Computed values

Within DFT-HSE06, LuMoO4 (C2/c) is found to have a calculated least direct gap of 1.56 eV, a calculated band gap with spin-orbit coupling of 1.49 eV, a density of 7.90 g/cm³ and an energy above competing phases of 21 meV/atom. Within DFT-HSE06, Ca2Sn3O8 (C2/m, no. 12) is found to have a calculated least direct gap of 4.59 eV and a calculated band gap with spin-orbit coupling of 4.32 eV.